Simulation summary

Sr3ThS7 in Imm2 / r²SCAN+rVV10 / EFG tensor eigenvalue Vzz for Th: 13.2 ×10²¹ V/m² / ηQ(Th): 0.87 / Th quadrupolar coupling constant CQ (absolute value): 992 MHz / highest Th NQR frequency: 268 MHz
TaRhGa in P-6m2 / r²SCAN / EFG tensor eigenvalue Vzz for Ga: 12.2 ×10²¹ V/m² / ηQ(Ga): 0.00 / Ga quadrupolar coupling constant CQ (absolute value): 50.5 MHz / highest Ga NQR frequency: 25.3 MHz
K3La2BiS6 in C2/m / r²SCAN+rVV10 / EFG tensor eigenvalue Vzz for La: 5.63 ×10²¹ V/m² / ηQ(La): 0.02 / La quadrupolar coupling constant CQ (absolute value): 28.0 MHz / highest La NQR frequency: 6.01 MHz / EFG tensor eigenvalue Vzz for Bi: -4.50 ×10²¹ V/m² / ηQ(Bi): 0.02
FeNi4Pt3 in Immm / r²SCAN / EFG tensor eigenvalue Vzz for Fe: -1.78 ×10²¹ V/m² / ηQ(Fe): 0.19
PdIn in P2_13 / r²SCAN / EFG tensor eigenvalue Vzz for Pd: 0.56 ×10²¹ V/m² / ηQ(Pd): 0.00 / Pd quadrupolar coupling constant CQ (absolute value): 8.97 MHz / highest Pd NQR frequency: 2.69 MHz / EFG tensor eigenvalue Vzz for In: -8.60 ×10²¹ V/m² / ηQ(In): 0.00
YPdGa in P-6m2 / r²SCAN / EFG tensor eigenvalue Vzz for Ga: 11.9 ×10²¹ V/m² / ηQ(Ga): 0.00 / Ga quadrupolar coupling constant CQ (absolute value): 49.0 MHz / highest Ga NQR frequency: 24.5 MHz
HgGaAlSe4 in I-4 / r²SCAN+rVV10 / EFG tensor eigenvalue Vzz for Ga: -1.59 ×10²¹ V/m² / ηQ(Ga): 0.00 / Ga quadrupolar coupling constant CQ (absolute value): 6.57 MHz / highest Ga NQR frequency: 3.28 MHz / EFG tensor eigenvalue Vzz for Al: 0.70 ×10²¹ V/m² / ηQ(Al): 0.00
mercury chromite in Fd-3m / r²SCAN+U / EFG tensor eigenvalue Vzz for Hg: 0.00 ×10²¹ V/m² / EFG tensor eigenvalue Vzz for Cr: -2.74 ×10²¹ V/m² / ηQ(Cr): 0.00 / Cr quadrupolar coupling constant CQ (absolute value): 9.95 MHz / highest Cr NQR frequency: 4.98 MHz / EFG tensor eigenvalue Vzz for O: 2.30 ×10²¹ V/m²
W2Mn3Si in R-3m / r²SCAN / EFG tensor eigenvalue Vzz for Si: -4.35 ×10²¹ V/m² / ηQ(Si): 0.00
CsAcSeS in R3m / r²SCAN+rVV10 / EFG tensor eigenvalue Vzz for Cs: -8.40 ×10²¹ V/m² / ηQ(Cs): 0.00 / Cs quadrupolar coupling constant CQ (absolute value): 0.696 MHz / highest Cs NQR frequency: 0.149 MHz / EFG tensor eigenvalue Vzz for Ac: 14.4 ×10²¹ V/m² / ηQ(Ac): 0.00
ZnNpO4 in Cmmm / r²SCAN+U / EFG tensor eigenvalue Vzz for Zn: -8.12 ×10²¹ V/m² / ηQ(Zn): 0.32 / Zn quadrupolar coupling constant CQ (absolute value): 24.0 MHz / highest Zn NQR frequency: 7.05 MHz
La2PdAu3Ge4 in P-4m2 / r²SCAN / EFG tensor eigenvalue Vzz for La: 3.37 ×10²¹ V/m² / ηQ(La): 0.31 / La quadrupolar coupling constant CQ (absolute value): 16.8 MHz / highest La NQR frequency: 3.56 MHz / EFG tensor eigenvalue Vzz for Pd: -1.97 ×10²¹ V/m² / ηQ(Pd): 0.00
HfZr2C3 in P-3m1 / r²SCAN / EFG tensor eigenvalue Vzz for Hf: 0.40 ×10²¹ V/m² / ηQ(Hf): 0.00 / Hf quadrupolar coupling constant CQ (absolute value): 32.7 MHz / highest Hf NQR frequency: 7.01 MHz / EFG tensor eigenvalue Vzz for Zr: -0.09 ×10²¹ V/m² / ηQ(Zr): 0.00
Cu2FeGaO4 in P-3m1 / r²SCAN+U / EFG tensor eigenvalue Vzz for Ga: 3.35 ×10²¹ V/m² / ηQ(Ga): 0.03 / Ga quadrupolar coupling constant CQ (absolute value): 13.8 MHz / highest Ga NQR frequency: 6.92 MHz
Ti3Ni12Sn in P4/mmm / r²SCAN / EFG tensor eigenvalue Vzz for Sn: 2.64 ×10²¹ V/m² / ηQ(Sn): 0.00
Y2Ni2Sb in P4/mbm / r²SCAN / EFG tensor eigenvalue Vzz for Y: 5.41 ×10²¹ V/m² / ηQ(Y): 0.32 / EFG tensor eigenvalue Vzz for Ni: 6.64 ×10²¹ V/m² / ηQ(Ni): 0.13 / Ni quadrupolar coupling constant CQ (absolute value): 26.0 MHz / highest Ni NQR frequency: 13.0 MHz